[PBEsol ΔSCF on r²SCAN+rVV10 geometries] clean (100) facet of the cubic polymorph of TaN (distorted structure), surface Ta atom (bonded to 5 N, and to O and C of the adsorbate; 0.6 Å below the adsorbate-free surface's top heavy atom; one of 2 alike) beside intact adsorbed Mo(CO)6, surface coverage 0.65 nm⁻² (remark: its lab check passed, but had no case like this; the thin slab distorts; the surface is metastable, as it has a lower form; the slab is probably too thin, so it may be 0.4 eV off): Ta 4f7/2 chemical shift referenced to the substrate's own Ta 4f7/2 line = 0.05 eV
[optB88-vdW//rev-vdW-DF2] the reaction Ru(tmm)(CO)3* → Ru(CO)3* + tmm* on Ru(0001) precovered with 10.1 H per nm², 1.59 nm² cell, tmm: trimethylenemethane (remark: the same calculation in rev-vdW-DF2 missed its lab check on clean surfaces' barriers; an adsorbed state may be short-lived; the search may have missed a lower arrangement of the layer; DFT didn't follow the whole path): Ea from the adsorbed reactant = 0.53 eV
[DFT-r2SCAN] underdense amorphous InGaZnO4 of density 5.53 g/cm³, O atom (bonded to 2 In and 1 Zn; 3.80 Å from the defect) at an O vacancy holding two H (charge +2; as one H on metal and a hydroxyl; the missing O was bonded to 2 In and 2 Zn; nearest metals In at 1.9 Å, In at 2.1 Å, Zn at 2.4 Å, Zn at 3.1 Å and Ga at 3.6 Å) (remark: such values missed their lab check; a learned potential made the glass; the sign means little, as η is near 1): ¹⁷O quadrupole coupling constant (C_Q) = 3.43 MHz, quadrupolar asymmetry parameter ηQ = 0.98
[transition-state theory on rev-vdW-DF2//r²SCAN+rVV10] amorphous SiO2 with 4.1 OH per 100 Å² of surface, reaction O-H* + MoO2Cl2 → O-MoO2Cl* + HCl at a full inhibitor layer of butyltrihydroxysilane (bound by Si(nBu)(OH)3 + H* → SiC4H11O2* + H2O; 2.8 per nm²), less one molecule per cell,, A = 1.45 nm², P = 10 Pa (remark: not checked against measurements; one patch of a glass that a learned potential made; the slab has a lower form; with estimated vibrations): Arrhenius Ea of the reaction from the adsorbed state at 400 °C = 0.42 eV, log10(k/s⁻¹) from the adsorbed state at 400 °C = 10.1, lg(k_rev/s⁻¹), T = 400 °C = 9.6, log10 of the reactive sticking probability at 400 °C = -2.6
[DLPNO-CCSD(T)/CBS//B3LYP-D4 plus ωB97M-V/SMD solvation] aqueous cleavage of the Ge-Ge bond of GeH3-GeH3 (a cluster model of germanium) by HF, direct mechanism with no adduct intermediate, 3 additional explicit waters, etchant concentration 1 mol/L (remark: this method missed its lab check; ωB97M-V's barriers for Ge and SiGe are far above those from measured etch rates): Gibbs energy of activation at 25 °C taken as the largest increase from the reactants or any preceding minimum = 171.9 kJ mol⁻¹, log10 of the per-bond transition state theory rate in s⁻¹ at 25 °C in 1 M etchant = -17.3
[DFT-PBEsol] O solute atom at the Σ3 (112) symmetric tilt grain boundary about [1-10] in fcc Al, one segregated atom for every 0.78 nm² of boundary (remark: only its sign in r2SCAN was checked against measurements): Rice-Wang strengthening energy per solute atom (positive = strengthening, negative = embrittling), solute in its most stable site on either fracture surface = -0.60 eV
[B2GP-PLYP-D3(BJ)//ωB97X-D3(BJ)] gas-phase negative ion formation via e⁻ + HfCl3(NC4H8) → HfCl2(NC4H8)⁻ + Cl, ligand: pyrrolidino (remark: not checked against measurements): thermochemical reaction threshold ΔE(0 K) = 4.51 eV
[B3LYP-D4/C-PCM] the third intermediate in the aqueous cleavage of the Ge-O bond of GeF3-OSiH3 (a cluster model of SiGe's oxide) by OH⁻, 3 further explicit waters, etchant at 1 mol/L, associative path; at this point: adduct: r(Ge–O_leaving) = 2.082 Å
[r²SCAN on r²SCAN+rVV10 geometries] Hf-site Gd at the (011) head-to-tail 90° domain boundary in ferroelectric Pca21 HfO2, domains related by the b/c axis swap (a,c,b), defect charge -1, position (0.5, 0.5, 0) in the non-polar parent unit cell, 74 Å² of wall per defect, wall motion without O leaving its cation tetrahedron (remark: not checked against measurements; the periodic cell distorts the wall's potential step; the wall slides freely from some places; uncorrected for its images' field, which can attract the wall): highest overall energy barrier for domain-wall motion past the defect in the easier direction = 0.247 eV, Ea for domain-wall motion past the defect (overall, hard direction) = 0.280 eV
[harmonic transition-state theory on optB88-vdW//rev-vdW-DF2] the reaction ring-C6* → chain-C6* on Si-terminated CoSi2(111), chain-C6: a chain of bare carbon atoms, ring-C6: a ring of bare carbon atoms (remark: the same calculation in rev-vdW-DF2 missed its lab check on barriers; the surface itself rearranges): 300 °C reverse rate constant, log10(k/s⁻¹) = -5.6
[r²SCAN+rVV10] As(OEt)3 adsorbed on bare Cu(111), adsorbed without dissociation, 0.67/nm² (remark: at best metastable, as a reacted form is lower in r2SCAN+rVV10): slab deformation energy = 0.06 eV, adsorbate deformation energy = 0.06 eV, E_int between the deformed adsorbate and surface = -1.78 eV, nonlocal vdW term of the adsorption energy = -0.79 eV
[DFT-r2SCAN] cubic TaC (Fm-3m, no. 225), H at a vacancy trap on the Ta sublattice, H coordinated by 1 C (remark: rough, from a coarse k-mesh): relaxation volume = -1.1 Å³
[r²SCAN + T-matrix and Boltzmann transport] diamond cubic Si (Fd-3m, no. 227), substitutional niobium impurity (Nb(Si)), 1E20 defects/cm3 of charge +1, Nb relaxes away from the ideal site, phonon scattering by carriers not included (remark: this method missed its lab check on dopants that give free carriers): phonon thermal conductivity at 300 K with the defect's mass mismatch but unchanged force constants = 88.8 W m⁻¹ K⁻¹, κL (300 K, defect IFC perturbation only) = 83.2 W m⁻¹ K⁻¹
[transition-state theory on rev-vdW-DF2//r²SCAN+rVV10] amorphous HfO2 with 6.7 OH per 100 Å² of surface, reaction OH* + CF3COOH → O2CCF3* + H2O, A = 1.19 nm², P = 10 Pa (remark: not checked against measurements; an upper limit; one patch of a glass that a learned potential made; with estimated vibrations): activation energy from the local Arrhenius slope for gaseous product desorption at 250 °C = 0.51 eV, 250 °C desorption rate constant of the gaseous product, as log10(k/s⁻¹) = 10.9
[r²SCAN-D4//ωB97X-D3(BJ)] the gas-phase dissociative ionization e⁻ + PH2Cl → PH2⁺ + Cl + 2 e⁻ (remark: not checked against measurements): thermochemical reaction threshold ΔE(0 K) = 13.41 eV
[CCSD(T)//ωB97X-D3(BJ)] gas-phase dissociative ionization e⁻ + PH2(NEtMe) → PH(NEtMe) + H⁺ + 2 e⁻ (remark: not checked against measurements): thermochemical reaction threshold ΔE(0 K) = 16.73 eV
[ωB97M-V//ωB97X-D3(BJ)] gas-phase dissociative electron attachment e⁻ + InCl2(NHtBu) → InCl(NHtBu) + Cl⁻ (remark: not checked against measurements): thermochemical reaction threshold ΔE(0 K) = 0.32 eV
[CCSD(T)//ωB97X-D3(BJ)] dissociative electron capture by gaseous GaF(OH)2 to form the GaF(OH)⁻ anion and neutral OH (remark: not checked against measurements): thermochemical reaction threshold ΔE(0 K) = 1.90 eV
[PBEsol on r²SCAN+rVV10 geometries] rutile-phase TiO2 with 1 substitutional Si on the Ti sublattice per 16-formula-unit supercell, stress-free, space group Fmmm, the ideal rutile cell's axes a ≤ b (remark: not checked against measurements): average Born effective charge of Ti along the a axis = 6.06 e, average Born effective charge of Ti along the b axis = 6.06 e, avg. Ti Born effective charge (BEC, cc component) = 7.46 e, average Born effective charge of Si along the a axis = 5.20 e, average Born effective charge of Si along the b axis = 5.20 e, avg. Si Born effective charge (BEC, cc component) = 4.96 e
[RPBE on rescaled PBEsol geometries] NiAl (Pm-3m), (5 5 -1) surface, unreconstructed, vicinal to (110), second lowest-energy edge termination in PBEsol at midway chemical potentials, whose least coordinated atom is Ni with 7 neighbours, with 0.5 fewer Al atoms per period than the crystal and its terraces would have (remark: not checked against measurements): workfunction = 4.5 eV
[r²SCAN+rVV10 with HSE06 band edges] monoclinic As2Se3 (P21/c), S on Se's site, on the 4e site with 2 As neighbours at a mean 2.41 Å, in the growth that favours it most, with chemical potentials relative to the elements of -0.28 eV for S and -0.2 eV for Se (remark: not checked against measurements): formation energy E_f of the defect with charge +2 for a Fermi level at the top of the valence band = 0.40 eV, formation energy E_f of the defect with charge 0 for a Fermi level at the top of the valence band = -0.01 eV, formation energy E_f of the defect with charge -2 for a Fermi level at the top of the valence band = 4.36 eV, ΔHf (EF = E_VBM + Eg/2) = -0.01 eV
[r²SCAN+rVV10] rock-salt GaN doped with 4.17 at.% Yb (cation basis), 0 GPa, Ga46Yb2N48 quasirandom supercell, single configuration (remark: not checked against measurements): unit-cell parameter a = 4.240 Å
[DFT-PBEsol] wurtzite polymorph of AlN, (0001)-oriented film, +2% biaxial strain (remark: the same calculation in r2SCAN+rVV10 missed its lab check): εxx^∞ (x ⊥ c) = 4.61, optical dielectric constant along the c-axis = 4.80
[transition-state theory on r²SCAN+rVV10] disordered RuO2 layer on Ru(0001), with 3.8 OH per nm² (a model of ruthenium's native oxide), reaction O-H* + Hf(NMe2)4 → O-Hf(NMe2)3* + HNMe2 (Hf(NMe2)4 = tetrakis(dimethylamido)hafnium) at a full inhibitor layer of (dimethylamino)trimethylsilane (bound by SiMe3(NMe2) + H* → SiC3H9* + C2H7N; 2.5 per nm²), A = 1.57 nm², P = 10 Pa (remark: not checked against measurements; a surface atom is drawn up, over an unknown barrier; from a constrained structure, not a true saddle; its electronic state is in doubt; one patch of a glass that a learned potential made; the separated products may be too high; the top may be a constrained point on the way into the layer; with estimated vibrations): base-10 logarithm of the per-site net rate in s⁻¹ at 150 °C, assuming no competing reactions = -12.8, base-10 logarithm of the per-site net rate in s⁻¹ at 250 °C, assuming no competing reactions = -11.4, base-10 logarithm of the per-site net rate in s⁻¹ at 350 °C, assuming no competing reactions = -10.4
[a collision-limit estimate on CCSD(T)//PBE0-D3(BJ)] gas-phase reaction B(CH2SiMe3)Cl2 → BCl2 + CH2SiMe3 (remark: not checked against measurements): upper bound on log10(k∞/s⁻¹) at 200 °C = -29.2, upper bound on log10(k∞/s⁻¹) at 300 °C = -20.5, upper bound on log10(k∞/s⁻¹) at 400 °C = -14.4
[rev-vdW-DF2] decomposition of chemisorbed or physisorbed HCO to surface-bound CH and O on Ni/Si-terminated NiSi(111) (remark: not checked against measurements): reaction energy for separately adsorbed reactants and products = -0.97 eV
[rev-vdW-DF2] star-C4 adsorbed on Al/Co-terminated CoAl(110), star-C4: three bare carbon atoms around a fourth (remark: this method missed its lab check; the program warned about an electronic state): energy of formation from CH4(g) and H2(g) = 7.84 eV
[DFT-HSE06] α-GaN, iron replacing gallium complexed with a nitrogen vacancy (Fe(Ga)–V(N)), charge +2, spin 2, about Cs symmetry, nucleus: Ga with 4 N at 1.92 to 1.95 Å, 3.24 Å from the atom with the most spin (remark: the isotropic part lacks core polarization): gallium-69 hyperfine parameter along the principal axis of weakest coupling = 13.5 MHz, ⁶⁹Ga A-tensor eigenvalue of intermediate magnitude = 13.9 MHz, ⁶⁹Ga principal hyperfine coupling constant (largest in magnitude) = 17.4 MHz
[r²SCAN+rVV10] short-circuited Rh/o-Hf0.5Zr0.5O2/Rh heterostructure (polar Pca2_1 phase, all layers (111)-oriented), 6 cation planes thick, ordered alloy, fcc Rh strained to fit the film, abrupt single-domain model, polarization counted from cubic fluorite, polarized from bottom to top, with one O vacancy just under cation plane 6 from the bottom (by its place in the cubic fluorite), on a site that is threefold in the bulk, one per 45 Å², neutral cell, planes counted from the interface that the polarization points away from (remark: not checked against measurements): out-of-plane component of the cation–anion relative polar displacement for cation layer 1 = 0.11 Å, out-of-plane component of the cation–anion relative polar displacement for cation layer 2 = 0.15 Å, out-of-plane component of the cation–anion relative polar displacement for cation layer 3 = 0.15 Å, out-of-plane component of the cation–anion relative polar displacement for cation layer 4 = 0.15 Å, out-of-plane component of the cation–anion relative polar displacement for cation layer 5 = 0.14 Å, out-of-plane component of the cation–anion relative polar displacement for cation layer 6 = 0.44 Å
[optB88-vdW//rev-vdW-DF2] the reaction C2H4* → CH2CH* + H* on Si-terminated TaSi2(10-12) (remark: not checked against measurements): reaction energy for separately adsorbed reactants and products = -0.03 eV
[DFT-PBEsol] Ru in the Σ = 5 (210) symmetric tilt boundary of fcc Ir, tilt axis [001], 1.21 solutes per nm² of boundary (remark: the same calculation in r2SCAN missed its lab check; the solute's site lies off the boundary plane): E_seg at the most stable site (reference: most stable site in bulk Ir, negative = bound) = -0.01 eV
[r²SCAN with half a core hole] amorphous In-Ga-Zn oxide (In:Ga:Zn = 1:3:2), O atom (of a hydroxyl; neighbours Zn at 2.04 Å (which has 4 O), In at 2.13 Å (5 O), Zn at 2.36 Å (5 O); H at 0.971 Å; 0.97 Å from the defect) at interstitial H (charge +1; as a hydroxyl; nearest metals Zn at 2.4 Å, Zn at 2.5 Å, In at 2.6 Å, Zn at 2.7 Å and Zn at 3.0 Å) (remark: such values missed their lab check; a learned potential made the glass): oxygen K-edge absorption threshold shift ΔE relative to the same atom in the absence of the defect = 1.66 eV, ΔE_centroid (O K-edge XAS, relative to the same atom without the defect) = 0.98 eV